CsC2N5 (C2/c)
functional: DFT (PBEsol)
remark: without LO-TO splitting
top zone-centre optical mode: 2255 cm^-1

trigonal BaSrPt (11-20) (P3m1, #156), film thickness 11.0 Å
functional: HSE03
calculated bandgap energy: 0.00 eV

tetragonal MgPd2Zn (P4/mmm, #123), neutral Mg monovacancy (V_Mg), 32-atom supercell, referenced to the pure elements
functional: MACE-MPA-0 (machine-learned potential)
remark: doubtful: it relaxed to a cell whose proportions differ from the given one's by over 8%
defect formation energy: 2.19 eV

rhombohedral AgNi2IO6 (R3, #146), neutral Ni-on-Ag antisite defect (Ni_Ag), calculated in a cell of 40 atoms
functional: PBEsol+DMFT
long-time d-shell moment in the paramagnet (maximum over sites): 1.868 μ_B
largest unscreened (instantaneous) d-shell local moment: 1.906 μ_B

tetragonal NbW2MoCo8 (P-4m2, #115), neutral Co monovacancy (V_Co) (site 1 of 2), calculated in a cell of 24 atoms
functional: DFT (PBEsol)
electronic DOS in a window of about ±0.4 eV centered on the Fermi energy: 1.462 states/eV per atom
spin polarization around the Fermi energy: 0.13 %
total spin moment per cell: 0.252 μ_B
maximum local spin moment: 0.494 μ_B

FeAl6 (Cmcm), Ni substituting for Al (site 3 of 3), 1 in 24
functional: DFT (PBEsol)
ΔE_sub: -0.29 eV

rhombohedral BaRhZn2 (11-20) (R3m, #160), film thickness 4.4 Å
functional: DFT (PBEsol)
avg. NN distance rNN: 2.603 Å
geometric slab thickness excluding atomic radii: 2.581 Å
closest atom–atom distance: 2.432 Å

trigonal SiC (P3m1, #156), Br atom occupying a C lattice site (Br_C) (site 5 of 5), 1 in every 20 substituted
functional: AM05
calculated maximum gap around the Fermi energy: 0.566 eV
calculated HOMO-LUMO gap: 0.000 eV
experimental value: undoped SiC (4H, P63mc): band gap = 3.3 eV

HfTi2Sb (Cmcm), (110) surface, 7.6 Å film
functional: r2SCAN+D3(BJ)-ATM
work function Φ: 3.63 eV

tetragonal V2Mo (110) (I4/mmm, #139), film thickness 12.8 Å
functional: mBEEF
electronic DOS in a window of about ±0.2 eV centered on the Fermi energy: 1.152 states/eV per atom

BeZnCd4Te6 (Cm)
functional: r2SCAN meta-GGA
E_f: -0.53 eV/atom

MgCd4S5 (R3m), (11-20) surface, 6.2 Å film
functional: r2SCAN meta-GGA
γ_surf: 0.53 J m-2

tetragonal Ta5Fe (110) (P4/mmm, #123), film thickness 9.0 Å
functional: HSE06 hybrid DFT
work function Φ: 4.76 eV

Cr2AgS4 (C2/m), (001) surface, 10.5 Å film
functional: PET-OMat-S (machine-learned potential)
γ_surf: 0.66 J m-2

orthorhombic Zn2AlNO2 (100) (Cmc21, #36), film thickness 4.7 Å
functional: HSE06 hybrid DFT
γ_surf: 0.90 J m-2

HfS3 (P21/m), Y substituting for Hf, 1 in 8
functional: PET-OMat-S+D3(BJ) (machine-learned potential)
ΔE_sub: 0.03 eV

tetragonal TiTaNbRh (110) (P4mm, #99), film thickness 9.0 Å
functional: r2SCAN meta-GGA
work function Φ: 4.27 eV

monoclinic ZnSnAsSb (Cc, #9)
functional: HSE06 hybrid DFT
remark: doubtful: it includes the strain energy of another functional's geometry
E_f: -0.18 eV/atom

Ru2Rh3Pt2 (C2/m)
functional: DFT (PBEsol)
calculated bandgap energy: 0.00 eV

orthorhombic Ta4NbAu (Amm2, #38)
functional: MS-PBEl
remark: doubtful: it includes the strain energy of another functional's geometry
energy relative to the composition-weighted average of Nb5Au and Ta5Au in their Cmmm forms: -7.635 meV per atom

tetragonal BaZnIn3 (100) (I4mm, #107), film thickness 4.7 Å
functional: r2SCAN meta-GGA
avg. NN distance rNN: 2.908 Å
geometric slab thickness excluding atomic radii: 2.693 Å
closest atom–atom distance: 2.727 Å

orthorhombic K2CdO2 (Pbcn, #60), Ca atom occupying a K lattice site (Ca_K), 1 in every 16 substituted
functional: HSE06 hybrid DFT
ΔE_sub: -1.26 eV

CrRh (Cmmm), (100) surface, 11.4 Å film
functional: vdW-DF-C09
work function Φ: 4.73 eV

tetragonal TlHF2 (100) (I4/mcm, #140), film thickness 11.7 Å
functional: DFT-LDA
ionisation energy: 7.40 eV

Mg5Pd6Sn (P2/m)
functional: r2SCAN+rVV10
volume per atom: 15.9 Å³ per atom

Ru2Co (P-6m2), (11-20) surface, 5.3 Å film
functional: DFT (PBEsol)
work function Φ: 4.55 eV

rhombohedral MgPbSe2 (11-20) (R3m, #160), film thickness 6.0 Å
functional: mBEEF
ionisation energy: 5.37 eV

BaSc2Se4O12 (P-1), neutral Se interstitial, 38-atom cell, from the pure elements
functional: MACE-MPA-0 (machine-learned potential)
defect formation energy: 2.17 eV

tetragonal Sc2ZrAlC (P4/mmm, #123), neutral Zr monovacancy (V_Zr), 30-atom supercell, referenced to the pure elements
functional: HSE06 hybrid DFT
remark: doubtful: it includes the strain energy of another functional's geometry
defect formation energy: 3.41 eV

triclinic Ta3Nb2TiC6 (P-1, #2), neutral Ti-on-Ta antisite defect (Ti_Ta) (site 2 of 2), 24-atom supercell, referenced to the pure elements
functional: PET-OMat-S (machine-learned potential)
defect formation energy: -0.62 eV

γ-MoC (P-6m2)
functional: PBEsol+DMFT
long-time d-shell moment in the paramagnet (maximum over sites): 0.079 μ_B
largest unscreened (instantaneous) d-shell local moment: 1.703 μ_B

hexagonal Mo2AlN (P63/mmc, #194)
functional: DFT-LDA
electronic DOS in a window of about ±0.4 eV centered on the Fermi energy: 0.691 states/eV per atom